DFT results

* LaRuZnB2 (I-4m2): mBEEF average DOS within approximately ±0.2 eV of the Fermi level 0.591 states/eV per atom
* GaInZrTi (P4mm): HSE06 average DOS within approximately ±0.2 eV of the Fermi level 0.454 states/eV per atom, Fermi velocity averaged over the Fermi surface 4.999 10⁵ m/s
* OsNbLiGe (F-43m): r2SCAN ΔE_f -0.4 eV atom⁻¹
* Ga5N2As3 (R3m), on the lattice of Ga5N2P3: HSE06 calculated E_gap 0.0 eV